DFT results

1. O interstitial in an Pt(111)/amorphous SiO2/Pt(111) stack, 2.0 Å from the electrode's outer plane at interface 1, 9.9×10¹³ per cm²: LAK (remark: one site in one model; run without spin; only its sign was checked against measurements) ΔΦe, positive for increasing effective work function 0.33 eV